DFT results

RPBE//r2SCAN+rVV10 predicts that the reaction InCl2* + F* + SiCl4(g) → InCl3* + SiFCl3(g) at a top In atom (originally bonded to 3 O and 3 F) on fluorinated (111)-oriented slab of bixbyite In2O3 with 3.4 × 10¹⁴ fluorine atoms per cm² (surface unit cell of 1.78 nm²) (remark: not checked against measurements; a state may be metastable) has a reaction energy of the ligand's uptake of -0.54 eV.
RPBE//r2SCAN+rVV10 predicts that the reaction Al* + CO(g) → Al(CO)* at a top Al atom (originally bonded to 2 O and 2 F) on a-Al2O3 with an areal fluorine density of 7.2×10¹⁴ cm⁻² (surface unit cell of 1.11 nm²) (remark: not checked against measurements; a state may be metastable; one patch of a glass that a learned potential made; the surface is metastable, as it has a lower form) has a reaction energy of the ligand's uptake of 0.40 eV.